We ran HSE06 (relaxed in HSE06) + transition-state theory with r2SCAN prefactors on the N<sub>2</sub> interstitial in amorphous InGaZnO<sub>4</sub> (mean of void-adjacent sites) (remark: a learned potential made the glass; not checked against measurements; a lower hop is often missed; one hop doesn't show how mobile it is) and found that its decimal logarithm of the lowest-barrier N<sub>2</sub> hopping rate per second at 100 °C, charge 0 is -10.4, its decimal logarithm of the lowest-barrier N<sub>2</sub> hopping rate per second at 250 °C, charge 0 is -4.0 and its decimal logarithm of the lowest-barrier N<sub>2</sub> hopping rate per second at 400 °C, charge 0 is -0.4.